Simulation summary

We ran r2SCAN + one-dimensional multiphonon theory with HSE06 coupling on substitutional Au on the Al site (AuAl) in wurtzite AlN [P6₃mc] (M_tot = 2 μ_B at q = +2, M_tot = 3 μ_B at q = +1) (remark: one charge would lose its carrier to a band; such values missed their lab check badly, and real capture can be far faster) and found that its hole-capture cross section of the +1 charge state at 300 K, direct multiphonon process is 1.5e-23 cm².
When a Si–vacancy defect pair (SiC–VC) in 4H-SiC (kk configuration on C sites, total magnetic moment 1 μ_B for q = -1 and 0 μ_B for q = -2) is calculated with DD-r2SCAN + one-dimensional multiphonon theory with HSE06 coupling (remark: the same atoms are lower as another defect; it has rearranged away from the named sites; the carrier changes its orbital on the way; one vibration describes it poorly; from an extrapolated curve; other routes probably dominate; such values missed their lab check badly, and real capture can be far faster), the hole-capture cross section of the -2 charge state at 300 K, direct multiphonon process is 6.7e-22 cm².
We ran HISS + one-dimensional multiphonon theory with HSE06 coupling on substitutional Mg on the Ge site (MgGe) in alpha-quartz GeO₂ [P3₁21] (M_tot = 1 μ_B at q = +1, M_tot = 0 μ_B at q = 0) (remark: it has rearranged away from the named sites; the same atoms are lower as another defect; from an extrapolated curve; such values missed their lab check badly, and real capture can be far faster) and found that its hole-capture cross section of the 0 charge state at 300 K, direct multiphonon process is 5.4e-17 cm².
We ran HISS + one-dimensional multiphonon theory with HSE06 coupling on a B–C defect pair (BSi–CSi) in beta-Si₃N₄ [P6₃/m] (total magnetic moment 2 μB for q = +1 and 1 μB for q = 0, metastable configuration at q = +1) (remark: such values missed their lab check badly, and real capture can be far faster) and found that its hole-capture cross section of the 0 charge state at 300 K, direct multiphonon process is 1.2e-14 cm².
We ran DD-r2SCAN + one-dimensional multiphonon theory with HSE06 coupling on a S–Zn defect pair (SSi–ZnSi) in diamond cubic Si [Fd3̄m] (M_tot = 1 μ_B at q = +1, M_tot = 0 μ_B at q = 0) (remark: the carrier changes its orbital on the way; from an extrapolated curve; such values missed their lab check badly, and real capture can be far faster) and found that its hole-capture cross section of the 0 charge state at 300 K, direct multiphonon process is 1.6e-14 cm².
We ran r2SCAN + one-dimensional multiphonon theory with HSE06 coupling on substitutional Cu on the Ti site (CuTi) in anatase (TiO₂) (M_tot = 5 μ_B at q = +2, M_tot = 4 μ_B at q = +1) (remark: the same atoms are lower as another defect; from an extrapolated curve; other routes probably dominate; such values missed their lab check badly, and real capture can be far faster) and found that its direct nonradiative multiphonon electron capture cross section at T = 300 K, initial charge state +2 is 3.3e-23 cm².
When Al on Ga's site next to a vacancy of Zn in InGaZnO4 [P2/m] (with its cations ordered, net spin 1 μB at charge -1 and 0 μB at charge -2) is calculated with HSE06 + one-dimensional multiphonon theory (remark: one charge is never the lowest (negative U); the carrier changes its orbital on the way; such values missed their lab check badly, and real capture can be far faster), the direct nonradiative multiphonon electron capture cross section at T = 300 K, initial charge state -1 is 5.2e-19 cm², the direct nonradiative multiphonon electron capture cross section at T = 150 K, initial charge state -1 is 1e-19 cm², the direct nonradiative multiphonon electron capture cross section at T = 450 K, initial charge state -1 is 1.1e-18 cm², the direct multiphonon rate coefficient for electron capture at T = 300 K into the defect with initial charge q = -1 is 1.2e-11 cm³/s and the activation energy of the electron capture cross-section near 300 K, charge state -1 is 0.05 eV.
When a H–O defect pair (Hᵢ–Oᵢ) in cubic In₂O₃ (M_tot = 1 μ_B at q = 0, M_tot = 0 μ_B at q = -1) is calculated with HSE06 + one-dimensional multiphonon theory (remark: one charge is never the lowest (negative U); the host also self-traps holes; from an extrapolated curve; near or past the s-wave limit, so it only shows fast capture; such values missed their lab check badly, and real capture can be far faster), the hole-capture cross section of the -1 charge state at 300 K, direct multiphonon process is 6e-14 cm², the hole-capture cross section of the -1 charge state at 150 K, direct multiphonon process is 6.1e-14 cm², the hole-capture cross section of the -1 charge state at 450 K, direct multiphonon process is 6.5e-14 cm², the nonradiative hole capture coefficient at 300 K, direct multiphonon emission, for a centre initially in charge state -1 is 3.1e-07 cm³/s and the thermal activation energy of σp near 300 K, hole capture by the defect in charge state -1 is 0.01 eV.
We ran HSE06 + one-dimensional multiphonon theory on a W–H defect pair (W_Hf–Hᵢ) in ordered Hf₀.₅Zr₀.₅O₂ [Pc] (total magnetic moment 2 μB for q = +1 and 1 μB for q = 0, metastable configuration at q = +1) (remark: a lower electronic state was found; one vibration describes it poorly; the host also self-traps holes; such values missed their lab check badly, and real capture can be far faster) and found that its hole-capture cross section of the 0 charge state at 300 K, direct multiphonon process is 4.2e-17 cm², its hole-capture cross section of the 0 charge state at 150 K, direct multiphonon process is 5.4e-17 cm², its hole-capture cross section of the 0 charge state at 450 K, direct multiphonon process is 4.1e-17 cm², its nonradiative hole capture coefficient at 300 K, direct multiphonon emission, for a centre initially in charge state 0 is 3.1e-10 cm³/s and its thermal activation energy of σp near 300 K, hole capture by the defect in charge state 0 is 0.00 eV.
We ran HSE06 + one-dimensional multiphonon theory on interstitial Ta in wurtzite GaN [P63mc] (net spin 0 μB at charge +5 and 1 μB at charge +4) (remark: the same atoms are lower as another defect; an unsure charge correction; other routes probably dominate; the repulsion is overstated; such values missed their lab check badly, and real capture can be far faster) and found that its hole-capture cross section of the +4 charge state at 300 K, direct multiphonon process is 7.4e-24 cm², its hole-capture cross section of the +4 charge state at 450 K, direct multiphonon process is 6.9e-23 cm², its nonradiative hole capture coefficient at 300 K, direct multiphonon emission, for a centre initially in charge state +4 is 7.4e-17 cm³/s and its thermal activation energy of σp near 300 K, hole capture by the defect in charge state +4 is 0.16 eV.
When a N–vacancy defect pair (NO–VO) in β-Ga₂O₃ [C2/m] (4-fold Ga-coordinated O site (mean distance 2.01 Å) and 3-fold Ga-coordinated O site (mean distance 1.87 Å), total magnetic moment 1 μB for q = 0 and 0 μB for q = -1, metastable configuration for q = 0) is calculated with r2SCAN + one-dimensional multiphonon theory with HSE06 coupling (remark: one charge is never the lowest (negative U); the host also self-traps holes; from an extrapolated curve; other routes probably dominate; near or past the s-wave limit, so it only shows fast capture; such values missed their lab check badly, and real capture can be far faster), the hole-capture cross section of the -1 charge state at 300 K, direct multiphonon process is 3.9e-14 cm².
We ran DD-r2SCAN + one-dimensional multiphonon theory with HSE06 coupling on substitutional C on the O site (CO) in hexagonal La₂O₃ [P3̄m1] (M_tot = 2 μ_B at q = +2, M_tot = 1 μ_B at q = +1) (remark: one charge is never the lowest (negative U); other routes probably dominate; such values missed their lab check badly, and real capture can be far faster) and found that its direct nonradiative multiphonon electron capture cross section at T = 300 K, initial charge state +2 is 1.2e-19 cm².